Simulation summary

Calculations on C8H18N2O12Se2V2 (P-1, No. 2) with r2SCAN+U+rVV10 yield an abs(CQ) for V of 4.25 MHz, a max. NQR freq. (V) of 0.906 MHz, a Vzz(Se) of -34.4 ×10²¹ V/m² and a ηQ(Se) of 0.10.